We ran LAK on r²SCAN geometries on a Zn atom (bonded to 3 O; 2.66 Å from the defect) at an O vacancy holding one H (charge -1; as H on metal; the missing O was bonded to 1 Ga and 3 Zn; nearest metals Zn at 2.0 Å, Ga at 2.2 Å, Zn at 2.5 Å, Zn at 2.5 Å and Zn at 2.7 Å) in amorphous InGaZnO4 of low density (5.53 g/cm³) (remark: such values missed their lab check; a learned potential made the glass; it may ionize in a larger cell; metals trap two of the electrons, and in HSE06 such forms are almost never as stable as charge +1) and found that its quadrupole coupling C_Q of ⁶⁷Zn is -18.4 MHz.